{"compound": "Mg2SbO2(AsO4)", "space_group": "Cmcm", "method": "DFT-r2SCAN", "number of 5s electrons per antimony atom in filled states": 1.6, "mean energy of the filled antimony 5s states measured from the valence band edge [eV]": -6.10, "number of 5p electrons per antimony atom in filled states": 1.5, "mean energy of the filled antimony 5p states measured from the valence band edge [eV]": -3.29, "number of 4s electrons per arsenic atom in filled states": 0.5, "mean energy of the filled arsenic 4s states measured from the valence band edge [eV]": -8.58}